First-principles data

- hydroxylated m-HfO$_2$($\bar{1}$11) with terminal and bridging OH coverages of 2.3 and 2.3 nm⁻², surface Hf atom (bonded to 6 O, and to Cl of the adsorbate; 1.6 Å below the adsorbate-free surface's top heavy atom; one of 3 alike) beside reacted SiCl4 (split into Cl3Si (on Hf and O) and Cl (on Hf)), coverage 0.76 per nm²: PBEsol ΔSCF on r²SCAN+rVV10 geometries (remark: its lab check passed, but had no case like this; other products may be lower; less sure for a transition metal in a compound) Hf 4f7/2 chemical shift referenced to the substrate's own Hf 4f7/2 line 0.30 eV